Simulation summary

## elementary step Ta(NH)Br* → TaNBr* + H* on the N-terminated (10-11) surface of ε-phase TaN
harmonic transition-state theory on rev-vdW-DF2 results
remark: this method missed its lab check on barriers
log10 of the forward rate constant in s⁻¹ (200 °C): 6.1
log10 of the forward rate constant in s⁻¹ (300 °C): 7.3
log10 of the forward rate constant in s⁻¹ (400 °C): 8.2
log10 of the backward rate constant in s⁻¹ (300 °C, per site at unit coverages): 0.6

## reaction RhCp(CO)2* + H* → Rh(CO)2* + CpH* on Rh(211)
harmonic transition-state theory on RPBE//rev-vdW-DF2 results
remark: a bond is so stretched that an adsorbate may be little more than its pieces; the saddle is only one stage's, and another may be higher; DFT didn't follow the whole path
log10 of the forward rate constant in s⁻¹ (200 °C, per site at unit coverages): 3.4
log10 of the forward rate constant in s⁻¹ (300 °C, per site at unit coverages): 5.0
log10 of the forward rate constant in s⁻¹ (400 °C, per site at unit coverages): 6.2

## splitting of adsorbed Al(CH3)2Cl into adsorbed Al(CH3)2 and one chlorine adatom on the Al-terminated (001) face of theta-phase CuAl2 precovered with copper at an areal density of 21.9 atoms/nm², surface cell area 1.46 nm²
harmonic transition-state theory on rev-vdW-DF2 results
remark: this method missed its lab check on clean surfaces' barriers; the surface itself rearranges; the layer rearranges into a lower form than its reference; an adsorbed state may be short-lived; it may split as it lands; the layer has a lower arrangement that the search missed; the barrier may be too high, as the path starts above the reactants' lowest state; counts from the reactant's rearranged layer; the top may be too high, as its layer is in a higher form than the reactant's; the layer is metastable
log10 of the forward rate constant in s⁻¹ (200 °C): 4.6
log10 of the forward rate constant in s⁻¹ (300 °C): 6.1
log10 of the forward rate constant in s⁻¹ (400 °C): 7.1

## decomposition of chemisorbed or physisorbed CH3N(CH3)CH2CH2NCH3 to surface-bound CH3NCH2CHN(CH3)CH3 and H on Ni/Si-terminated NiSi(111)
harmonic transition-state theory on optB88-vdW//rev-vdW-DF2 results
remark: the same calculation in rev-vdW-DF2 missed its lab check on barriers
log10 of the forward rate constant in s⁻¹ (200 °C): -0.7
log10 of the forward rate constant in s⁻¹ (300 °C): 1.6
log10 of the forward rate constant in s⁻¹ (400 °C): 3.3
log10 of the backward rate constant in s⁻¹ (300 °C, per site at unit coverages): -2.6

## HCl* + * → Cl* + H* on Si-terminated Mo3Si(110), with * a surface site
harmonic transition-state theory on r2SCAN+rVV10//rev-vdW-DF2 results
remark: the same calculation in rev-vdW-DF2 missed its lab check on barriers; the saddle is mainly another motion than the bond's breaking
log10 of the forward rate constant in s⁻¹ (200 °C): 12.7
log10 of the forward rate constant in s⁻¹ (300 °C): 12.8
log10 of the forward rate constant in s⁻¹ (400 °C): 12.8
log10 of the backward rate constant in s⁻¹ (300 °C, per site at unit coverages): 6.1
log10 of the reaction probability per collision from the gas (300 °C): 0.0

## surface reaction Me-amd(ads) + H2O(ads) → HMe-amd(ads) + OH(ads) on Ru(10-15), HMe-amd: N,N'-dimethylacetamidine, Me-amd: N,N'-dimethylacetamidinate
harmonic transition-state theory on rev-vdW-DF2 results
remark: this method missed its lab check on barriers; no saddle, as the path falls straight to the products
log10 of the forward rate constant in s⁻¹ (200 °C, per site at unit coverages): 8.3
log10 of the forward rate constant in s⁻¹ (300 °C, per site at unit coverages): 8.8
log10 of the forward rate constant in s⁻¹ (400 °C, per site at unit coverages): 9.1
log10 of the backward rate constant in s⁻¹ (300 °C, per site at unit coverages): 7.6

## dissociation of adsorbed Co(CO)3(NO) into adsorbed Co(CO)3 and NO on Si-terminated CoSi2(111) with 2.7 preadsorbed O atoms per nm², surface cell area 1.12 nm²
harmonic transition-state theory on optB88-vdW//rev-vdW-DF2 results
remark: the same calculation in rev-vdW-DF2 missed its lab check on clean surfaces' barriers; the surface itself rearranges; DFT didn't follow the whole path
log10 of the forward rate constant in s⁻¹ (200 °C): 4.8
log10 of the forward rate constant in s⁻¹ (300 °C): 6.1
log10 of the forward rate constant in s⁻¹ (400 °C): 7.0
log10 of the backward rate constant in s⁻¹ (300 °C, per site at unit coverages): -9.4
log10 of the reaction probability per collision from the gas (300 °C, if the layer doesn't block it): -5.4

## the reaction Mo(NH2)(HF)F3* → Mo(NH2)F3* + HF* on Mo/N-terminated β-Mo2N(001)
harmonic transition-state theory on r2SCAN+rVV10//rev-vdW-DF2 results
remark: the same calculation in rev-vdW-DF2 missed its lab check on barriers; may include the slab's own magnetism
log10 of the forward rate constant in s⁻¹ (200 °C): 10.4
log10 of the forward rate constant in s⁻¹ (300 °C): 10.8
log10 of the forward rate constant in s⁻¹ (400 °C): 11.1

## reaction Mo(N(CH3)2)* → Mo(CH3NCH2)* + H* on Mo(111)
harmonic transition-state theory on RPBE//rev-vdW-DF2 results
remark: the barrier may be too low, as DFT didn't follow the whole path
log10 of the forward rate constant in s⁻¹ (200 °C): 7.4
log10 of the forward rate constant in s⁻¹ (300 °C): 8.3
log10 of the forward rate constant in s⁻¹ (400 °C): 9.0
log10 of the backward rate constant in s⁻¹ (300 °C, per site at unit coverages): 8.8

## elementary step NHNH* + * → NHN* + H* on W(110)
harmonic transition-state theory on optB88-vdW//rev-vdW-DF2 results
remark: the same calculation in rev-vdW-DF2 missed its lab check on barriers
log10 of the forward rate constant in s⁻¹ (200 °C): 1.9
log10 of the forward rate constant in s⁻¹ (300 °C): 3.9
log10 of the forward rate constant in s⁻¹ (400 °C): 5.4
log10 of the backward rate constant in s⁻¹ (300 °C, per site at unit coverages): -1.2
log10 of the reaction probability per collision from the gas (300 °C): 0.0

## reaction cyclo[CH2CH2CHCHCH]* → CpH* + H* on Ni-terminated δ-Ni2Si(100) (axes b < a < c)
harmonic transition-state theory on rev-vdW-DF2 results
remark: this method missed its lab check on barriers
log10 of the forward rate constant in s⁻¹ (200 °C): 12.0
log10 of the forward rate constant in s⁻¹ (300 °C): 12.1
log10 of the forward rate constant in s⁻¹ (400 °C): 12.2
log10 of the backward rate constant in s⁻¹ (300 °C, per site at unit coverages): 8.6

## reaction Al(C2H5)2(Cp)* → Al(C2H5)2* + (Cp)* on Al-terminated γ-TiAl(110)
harmonic transition-state theory on optB88-vdW//rev-vdW-DF2 results
remark: the same calculation in rev-vdW-DF2 missed its lab check on barriers; no saddle was found on the path; a reactant or product has no intact minimum; further bonds break past the saddle
log10 of the forward rate constant in s⁻¹ (200 °C): 10.9
log10 of the forward rate constant in s⁻¹ (300 °C): 11.4
log10 of the forward rate constant in s⁻¹ (400 °C): 11.8
log10 of the reaction probability per collision from the gas (300 °C): 0.0